r²SCAN predicts that NiAl$_2$ in P-3m1, No. 164 has an average DOS within approximately ±0.2 eV of the Fermi level of 0.361 states/eV per atom and a mean magnitude of the group velocity on the Fermi surface of 6.588 10⁵ m/s. GGA-PBE predicts that ordered In$_{0.5}$Ga$_{0.5}$Bi in P3m1, No. 156 has an average DOS within approximately ±0.2 eV of the Fermi level of 0.087 states/eV per atom. GGA-PBEsol predicts that Fe2Pt3Ni3 in P4mm (+2% biaxial strain in the (001) plane) has an average DOS within approximately ±0.2 eV of the Fermi level of 0.951 states/eV per atom, a spin polarisation of the electronic states near the Fermi level of -53.07 %, a maximum site-projected spin moment of 3.058 Bohr magnetons, a ΔE vs. the undeformed cell of 8.273 meV per atom and an average in-plane normal stress (+ tensile, − compressive) of 4.994 GPa. GGA-PBE predicts that ZrTiSi2 in Pmn21 (-0.8% biaxial strain in the (001) plane) has an average DOS within approximately ±0.2 eV of the Fermi level of 0.304 states/eV per atom, a ΔE vs. the undeformed cell of 2.216 meV per atom and an average in-plane normal stress (+ tensile, − compressive) of -2.556 GPa. GGA-PBE predicts that Al$_3$Fe in Pm-3m, No. 221 (-3.6% biaxial strain parallel to (110)) (remark: doubtful) has an average DOS within approximately ±0.2 eV of the Fermi level of 0.735 states/eV per atom, a mean magnitude of the group velocity on the Fermi surface of 3.538 10⁵ m/s, a ΔE vs. the undeformed cell of 29.17 meV per atom and an average in-plane normal stress (+ tensile, − compressive) of -9.761 GPa. rev-vdW-DF2 gives PbSiCSn in Pmm2 an average DOS within approximately ±0.2 eV of the Fermi level of 0.268 states/eV per atom and a mean magnitude of the group velocity on the Fermi surface of 8.807 10⁵ m/s. DFT-LDA gives a sheet of ReMoO6 (on the lattice of WMoO6) an average DOS within approximately ±0.2 eV of the Fermi level of 0.182 states/eV per atom. GGA-PBEsol gives Mg$_2$AgCd in Fm-3m, No. 225 an average DOS within approximately ±0.2 eV of the Fermi level of 0.275 states/eV per atom, a mean magnitude of the group velocity on the Fermi surface of 12.62 10⁵ m/s, an isotropic shear modulus μ (Hill approximation) of 23.38 GPa, a Young's modulus E in the Hill approximation of 62.39 GPa, a C11 of 71.27 GPa and a C12 of 58.53 GPa. GGA-PBEsol gives ordered Hf$_{0.25}$Ti$_{0.75}$Si in Pm, No. 6 (ε_[001] = -1.2%, uniaxial) an average DOS within approximately ±0.2 eV of the Fermi level of 0.284 states/eV per atom, a ΔE vs. the undeformed cell of 1.297 meV per atom and a tension-positive uniaxial stress of -2.178 GPa. GGA-PBEsol predicts that purple plague (AuAl$_2$) in Fm-3m, No. 225 (pressurized to 4 GPa) has an average DOS within approximately ±0.2 eV of the Fermi level of 0.296 states/eV per atom, a mean magnitude of the group velocity on the Fermi surface of 10.96 10⁵ m/s and a temperature of fusion (T$_{fus}$) of 1176 K. When AuAl2 (CaF2 type, Fm-3m) at ambient pressure is measured, the melting point is 1060 °C. revPBE gives TiTa$_2$NbRu$_4$ in Cmmm, No. 65 an average DOS within approximately ±0.2 eV of the Fermi level of 0.917 states/eV per atom. GGA-PBEsol gives MgFeO$_2$ in P4/mmm, No. 123 an average DOS within approximately ±0.2 eV of the Fermi level of 0.436 states/eV per atom, a mean magnitude of the group velocity on the Fermi surface of 3.998 10⁵ m/s, a spin polarisation of the electronic states near the Fermi level of -57.96 % and a maximum site-projected spin moment of 2.271 Bohr magnetons. GGA-PBEsol predicts that PtReSe$_4$ in P3m1, No. 156 has an average DOS within approximately ±0.2 eV of the Fermi level of 0.533 states/eV per atom, a spin polarisation of the electronic states near the Fermi level of 77.29 % and a maximum site-projected spin moment of 0.852 Bohr magnetons. rSCAN gives NbTi$_3$Si$_2$Ge$_2$ in Pmmm, No. 47 (pressurized to 7.5 GPa) an average DOS within approximately ±0.2 eV of the Fermi level of 0.531 states/eV per atom. optB88-vdW predicts that Hf2Zr2NbN5 in I4/mmm has an average DOS within approximately ±0.2 eV of the Fermi level of 0.310 states/eV per atom. r²SCAN gives Ba2TiNbO6 in P4/mmm (-2% biaxial strain in the (001) plane) an average DOS within approximately ±0.2 eV of the Fermi level of 0.204 states/eV per atom. DFT-LDA gives B2 NiZn an average DOS within approximately ±0.2 eV of the Fermi level of 0.556 states/eV per atom and a mean magnitude of the group velocity on the Fermi surface of 4.975 10⁵ m/s. GGA-PBEsol predicts that Ba2TaZrO6 in P4/mmm has an average DOS within approximately ±0.2 eV of the Fermi level of 0.187 states/eV per atom. r²SCAN predicts that Ag$_3$In$_4$ in I4/mmm, No. 139 (ε_[001] = +0.75%, uniaxial) has an average DOS within approximately ±0.2 eV of the Fermi level of 0.344 states/eV per atom, a ΔE vs. the undeformed cell of 0.112 meV per atom and a tension-positive uniaxial stress of 0.134 GPa. DFT-LDA predicts that NbPtS4 in P2/m (on the lattice of VPtS4) has an average DOS within approximately ±0.2 eV of the Fermi level of 0.631 states/eV per atom. LAK predicts that W$_2$N in R-3m, No. 166 has an average DOS within approximately ±0.2 eV of the Fermi level of 0.558 states/eV per atom and a mean magnitude of the group velocity on the Fermi surface of 3.883 10⁵ m/s. LAK gives Sb$_3$Ga$_2$P$_4$As in R3m, No. 160 an average DOS within approximately ±0.2 eV of the Fermi level of 0.147 states/eV per atom. GGA-PBE gives α-MoSi$_2$ an average DOS within approximately ±0.2 eV of the Fermi level of 0.086 states/eV per atom, an isotropic shear modulus μ (Hill approximation) of 179.6 GPa, a Young's modulus E in the Hill approximation of 417.2 GPa and an energy per atom referenced to the P6222 structure of -27.04 meV per atom. As measured, it has a shear modulus of 162.9 GPa (tetragonal, 298 K, about 95% dense, 5.966 g/cc) and a Young's modulus of 421.69 GPa (293 K). WC predicts that Cu in Fm-3m, No. 225 (pressurized to 6 GPa) has an average DOS within approximately ±0.2 eV of the Fermi level of 0.292 states/eV per atom and a mean magnitude of the group velocity on the Fermi surface of 10.99 10⁵ m/s. GGA-PBE predicts that Pd$_3$Ni$_3$GeSi$_2$ in P-6, No. 174 (-1% biaxial strain parallel to (0001)) has an average DOS within approximately ±0.2 eV of the Fermi level of 0.255 states/eV per atom. r²SCAN predicts that Nb$_4$CN$_3$ in P-3m1, No. 164 has an average DOS within approximately ±0.2 eV of the Fermi level of 0.280 states/eV per atom. vdW-DF2 predicts that L12 Ni$_3$Pt has an average DOS within approximately ±0.2 eV of the Fermi level of 1.727 states/eV per atom, a spin polarisation of the electronic states near the Fermi level of -76.48 %, an isotropic shear modulus μ (Hill approximation) of 64.55 GPa, a Young's modulus E in the Hill approximation of 170.5 GPa, a C11 of 209.2 GPa and a C12 of 133.3 GPa. DFT-LDA predicts that RuCoNi$_2$Al$_4$ in R-3m, No. 166 (-1.6% biaxial strain parallel to (0001)) has an average DOS within approximately ±0.2 eV of the Fermi level of 0.658 states/eV per atom and a maximum site-projected spin moment of 0.001 Bohr magnetons. r²SCAN gives AgNaO in P4/mmm, No. 123 (remark: doubtful) an average DOS within approximately ±0.2 eV of the Fermi level of 0.028 states/eV per atom. LAK predicts that VTaC2 in R-3m has an average DOS within approximately ±0.2 eV of the Fermi level of 0.391 states/eV per atom and a mean magnitude of the group velocity on the Fermi surface of 5.073 10⁵ m/s. GGA-PBE predicts that FeTi in Pm-3m has an average DOS within approximately ±0.2 eV of the Fermi level of 0.283 states/eV per atom and a mean magnitude of the group velocity on the Fermi surface of 4.508 10⁵ m/s. r²SCAN gives MnFe$_2$Co$_2$ in Fmmm, No. 69 an average DOS within approximately ±0.2 eV of the Fermi level of 0.745 states/eV per atom, a spin polarisation of the electronic states near the Fermi level of -28.97 % and a maximum site-projected spin moment of 2.795 Bohr magnetons.